r²SCAN predicts that CuTaS2 in R3m has a volume of 16.3 Å³/atom.